First-principles data

Formula	Space group	Functional	Result
YNi$_{12}$B$_6$	R$\bar{3}$m, #166	r²SCAN	Y 4d orbital occupancy per atom 1.9; band center ε_4d − E$_F$ of occupied Y states -3.17 eV; Ni 3d orbital occupancy per atom 8.8; band center ε_3d − E$_F$ of occupied Ni states -2.52 eV; B 2p orbital occupancy per atom 2.7; band center ε_2p − E$_F$ of occupied B states -4.71 eV
CaY$_3$Co	Pm$\bar{3}$m, #221	r²SCAN	Y 4d orbital occupancy per atom 2.1; band center ε_4d − E$_F$ of occupied Y states -1.48 eV; Co 3d orbital occupancy per atom 8.0; band center ε_3d − E$_F$ of occupied Co states -1.96 eV
Y$_2$NbPt$_3$Si$_4$	P$\bar{4}$m2, #115	r²SCAN	Si 3p orbital occupancy per atom 2.9; band center ε_3p − E$_F$ of occupied Si states -3.97 eV
ZrSnSe$_3$S	Pmn2$_1$, #31	r2SCAN+rVV10	Zr 4d orbital occupancy per atom 2.5; Sn 5s orbital occupancy per atom 1.2; mean energy of the filled tin 5s states measured from the valence band edge -7.72 eV; Sn 5p orbital occupancy per atom 2.0; Se 4p orbital occupancy per atom 4.5; mean energy of the filled selenium 4p states measured from the valence band edge -2.10 eV
Zr$_2$Ni$_2$Ga	P4/mbm, #127	r²SCAN	Zr 4d orbital occupancy per atom 3.1; band center ε_4d − E$_F$ of occupied Zr states -2.42 eV; Ni 3d orbital occupancy per atom 8.8; band center ε_3d − E$_F$ of occupied Ni states -2.32 eV; Ga 4s orbital occupancy per atom 1.2; band center ε_4s − E$_F$ of occupied Ga states -6.79 eV
LaRu2SiC	Cmcm	r²SCAN	La 5d orbital occupancy per atom 2.1; La 4f orbital occupancy per atom 0.2; band center ε_4f − E$_F$ of occupied La states -2.15 eV; Ru 4d orbital occupancy per atom 7.2; band center ε_4d − E$_F$ of occupied Ru states -2.74 eV; Si 3p orbital occupancy per atom 2.8
CaLaPd$_2$Pt$_6$B$_2$	P6/mmm, #191	r²SCAN	Pt 5d orbital occupancy per atom 8.9; band center ε_5d − E$_F$ of occupied Pt states -3.79 eV; B 2p orbital occupancy per atom 2.4; band center ε_2p − E$_F$ of occupied B states -5.34 eV
Bi(SeO$_3$)Cl	Pnma, #62	r²SCAN	Cl 3p orbital occupancy per atom 5.6; mean energy of the filled chlorine 3p states measured from the valence band edge -1.12 eV; O 2p orbital occupancy per atom 4.9; mean energy of the filled oxygen 2p states measured from the valence band edge -2.63 eV